Computed values

With r2SCAN with half a core hole, we obtain for an O atom (of a hydroxyl; neighbours Ga at 1.93 Å (which has 4 O), Zn at 2.05 Å (4 O), In at 2.24 Å (6 O); H at 0.980 Å; 0.98 Å from the defect) at interstitial H (charge +1; as a hydroxyl; nearest metals Ga at 2.4 Å, Zn at 2.6 Å, In at 2.7 Å, Ga at 2.8 Å and In at 2.9 Å) in amorphous In-Ga-Zn oxide (In:Ga:Zn = 2:2:1) (remark: such values missed their lab check; a learned potential made the glass) a shift of the onset of the O K-edge absorption (relative to the same atom without the defect) of 2.58 eV and a shift of the centroid of the O K-edge absorption (relative to the same atom without the defect) of 1.31 eV.
Calculations on an O atom (neighbours Ga at 1.80 Å (which has 4 O), Ga at 1.86 Å (5 O), In at 2.33 Å (6 O); 2.6 Å from the defect) at an O vacancy (charge 0; the missing O was bonded to 3 Ga; nearest metals Ga at 1.6 Å, Ga at 2.0 Å, Ga at 2.1 Å, In at 3.3 Å and Ga at 3.4 Å) in amorphous In-Ga oxide (In:Ga = 1:2) with LAK with a full core hole on r2SCAN geometries (remark: such values missed their lab check; a learned potential made the glass; includes a lasting rearrangement of the glass) yield a shift of the onset of the O K-edge absorption (relative to the same atom without the defect) of -0.41 eV and a shift of the centroid of the O K-edge absorption (relative to the same atom without the defect) of -0.39 eV.